Computed values

We ran DFT (PBEsol) on ZnS in P42/mnm and found that its density is 3.991 g/cm³, its mean distance to the nearest neighbour is 2.296 Å, its lattice constant a is 6.523 Å, its lattice constant c is 3.811 Å and its mean distance from the Zn site to its 4 nearest neighbours is 2.327 Å. Experiment gives ZnS (hexagonal, P63mc) a density of 3980 kg/m³ (298 K).
We ran DFT (r2SCAN) on Ni3PdPt4Pb4 in Cm and found that its density is 14.74 g/cm³, its mean distance to the nearest neighbour is 2.660 Å, its lattice constant a is 7.994 Å, its lattice constant b is 8.013 Å, its lattice constant c is 7.760 Å and its β of the conventional cell is 120.9 °.
We ran DFT (r2SCAN) on HfZr3Mo2Si4 in Cm and found that its density is 7.396 g/cm³, its mean distance to the nearest neighbour is 2.556 Å, its lattice constant a is 13.40 Å, its lattice constant b is 7.567 Å, its lattice constant c is 9.475 Å and its β of the conventional cell is 135.0 °.
We ran DFT (PBEsol) on Bi4SeTe5 in Imm2 and found that its density is 8.177 g/cm³, its mean distance to the nearest neighbour is 3.080 Å, its lattice constant a is 4.215 Å, its lattice constant b is 6.295 Å, its lattice constant c is 23.77 Å and its mean distance from the Bi site to its 6 nearest neighbours is 3.151 Å.
We ran DFT (r2SCAN) on Ag12Ga3Sn in P4/mmm and found that its density is 9.663 g/cm³, its mean distance to the nearest neighbour is 2.878 Å, its lattice constant a is 4.111 Å, its lattice constant c is 16.50 Å and its mean distance from the Ga site to its 12 nearest neighbours is 2.888 Å.
We ran r2SCAN+D3(BJ) on C6At6 in P21/c and found that its density is 6.870 g/cm³, its mean distance to the nearest neighbour is 1.823 Å, its lattice constant a is 8.912 Å, its lattice constant b is 4.412 Å, its lattice constant c is 18.15 Å and its β of the conventional cell is 115.5 °.
When Hf5C4P in Immm is calculated with DFT (r2SCAN), the density is 11.88 g/cm³, the mean distance to the nearest neighbour is 2.314 Å, the lattice constant a is 3.339 Å, the lattice constant b is 4.809 Å, the lattice constant c is 16.91 Å and the mean distance from the P site to its 6 nearest neighbours is 2.500 Å.
When CsYbO2 in R-3m is calculated with hybrid DFT (HSE06), the density is 7.987 g/cm³, the mean distance to the nearest neighbour is 2.468 Å, the lattice constant a is 3.455 Å, the lattice constant c is 20.40 Å and the mean distance from the Cs site to its 6 nearest neighbours is 3.049 Å.
We ran DFT (r2SCAN) on MnAu5 in Pmmn (spins alternating (010) planes) and found that its density is 16.69 g/cm³ and its mean distance to the nearest neighbour is 2.851 Å.
We ran DFT (r2SCAN) on CaPd3Ge in Imma and found that its density is 7.752 g/cm³, its mean distance to the nearest neighbour is 2.563 Å, its lattice constant a is 5.501 Å, its lattice constant b is 7.939 Å, its lattice constant c is 8.475 Å and its mean distance from the Ca site to its 15 nearest neighbours is 3.227 Å.
When wurtzite MgTe is calculated with DFT (PBEsol), the density is 3.775 g/cm³, the mean distance to the nearest neighbour is 2.788 Å, the lattice constant a is 4.562 Å, the lattice constant c is 7.413 Å and the mean distance from the Mg site to its 4 nearest neighbours is 2.789 Å. Experimentally, it has a density of 3.85 g/cm³ (wurtzite) and a = 4.54, c = 7.39 Å (wurtzite, 298 K).
We ran DFT (PBEsol) on Li2PbO3 in Cmc21 and found that its density is 5.967 g/cm³, its mean distance to the nearest neighbour is 1.971 Å, its lattice constant a is 10.25 Å, its lattice constant b is 5.632 Å, its lattice constant c is 5.189 Å and its mean distance from the Pb site to its 4 nearest neighbours is 2.094 Å.
We ran DFT (r2SCAN) on Ta4Ir3 in P6/mmm and found that its density is 18.69 g/cm³, its mean distance to the nearest neighbour is 2.640 Å, its lattice constant a is 5.202 Å, its lattice constant c is 4.930 Å and its mean distance from the Ir site to its 12 nearest neighbours is 2.789 Å.
When AuCuBi2O2S2 in P-4m2 is calculated with r2SCAN+D3(BJ), the density is 9.628 g/cm³, the mean distance to the nearest neighbour is 2.440 Å, the lattice constant a is 3.860 Å, the lattice constant c is 8.967 Å and the mean distance from the Au site to its 4 nearest neighbours is 2.567 Å.
When C16H12O2 in P21 is calculated with HSE06+D3, the density is 1.333 g/cm³, the mean distance to the nearest neighbour is 1.172 Å, the lattice constant a is 8.872 Å, the lattice constant b is 5.905 Å, the lattice constant c is 11.30 Å and the β of the conventional cell is 96.11 °.
When zincblende CdSe (biaxial ε∥ = +0.8%, (110) plane) is calculated with hybrid DFT (HSE06), the density is 5.424 g/cm³, the mean distance to the nearest neighbour is 2.667 Å, the shortest distance from Se to its first shell of neighbours is 2.667 Å, the longest distance from Se to its first shell of neighbours is 2.673 Å and the strain normal to the (110) plane is -0.748 %. Experiment gives unstrained CdSe (zinc blende, F-43m) a density of 5.66 g/cm³.